| crystal | method | remark | result |
|---|---|---|---|
| amorphous Al69B23Si8 oxide | r2SCAN with HSE06's shift | a learned potential made the glass | computed Tauc gap 6.124 eV; refractive index at 633 nm 1.621 |
| a-Hf0.76Ta0.24O2.12 | r2SCAN with HSE06's shift | a learned potential made the glass | computed Tauc gap 5.006 eV; refractive index at 633 nm 2.113 |
| a-Ta0.39La0.26Zr0.22Hf0.13O2.065 | r2SCAN with HSE06's shift | a learned potential made the glass | computed Tauc gap 5.072 eV; refractive index at 633 nm 2.090 |
| a-SiCaOxNy (Si:Ca = 82:18, O:N = 38:62) | r2SCAN with HSE06's shift | a learned potential made the glass | computed Tauc gap 4.846 eV; refractive index at 633 nm 1.871 |
| a-Hf0.44Ta0.29Al0.22Sc0.05O2.01 | r2SCAN with HSE06's shift | a learned potential made the glass | computed Tauc gap 4.978 eV; refractive index at 633 nm 2.042 |
| a-Al0.63Sr0.37O1.315 | r2SCAN with HSE06's shift | a learned potential made the glass | computed Tauc gap 5.167 eV; refractive index at 633 nm 1.681 |
| amorphous TaHfOx (Ta:Hf = 61:39) | r2SCAN with HSE06's shift | a learned potential made the glass | computed Tauc gap 4.691 eV; refractive index at 633 nm 2.060 |
| a-Ga9Ge30Se30Te31 | r2SCAN with HSE06's shift | a learned potential made the glass; this method failed a lab check: Tauc gap, between like materials | computed Tauc gap 0.765 eV |